{"formula": "InGaAl3P5", "sg": "Imm2", "case": "+0.5% biaxial strain in the (001) plane", "xc": "HISS", "calculated band gap [eV]": 2.58}
{"formula": "TaWB2", "sg": "C2", "xc": "HSE", "calculated band gap [eV]": 0.00}
{"formula": "AgAu3Br3I", "sg": "Cm", "xc": "r²SCAN", "remark": "doubtful", "direction-averaged hole mass m_h (harmonic mean) [mₑ]": 1.804}
{"formula": "Cs2Rb2OAt2", "sg": "I4/mmm", "xc": "r²SCAN", "low-frequency dielectric constant": 6.9}